First-principles data

Q: What does PET-MAD-S 1.6 (machine-learned potential) give for InGaPSb (space group P-4m2, No. 115)?
A: The average volume per atom is 27.1 A^3/atom.